DFT results

## amorphous Si3N4 with 4.3 NH2 and 4.3 NH per 100 Å² of surface, reaction N-H* + Hf(NMe2)4 → N-Hf(NMe2)3* + HNMe2 (Hf(NMe2)4 = tetrakis(dimethylamido)hafnium) at a full inhibitor layer of HCOOH (bound by HCOOH + NH2* → CHO2* + NH3; 4.3 per nm²), simulation cell cross-section 1.16 nm²
rev-vdW-DF2//r2SCAN+rVV10 results
remark: not checked against measurements; its edge-sharing tetrahedra may be unusually reactive; one patch of a glass that a learned potential made; the slab has a lower form
adsorbed-product state energy with respect to the isolated reactants: -1.01 eV

## zinc blende AlN co-doped with 16.7% Zn and 16.7% Ti on the cation sites, cell and ions relaxed to zero stress, single Al32Zn8Ti8N48 SQS cell
r2SCAN+rVV10 results
remark: not checked against measurements
energy relative to the wurtzite-type (B4) structure: 21.4 meV per formula unit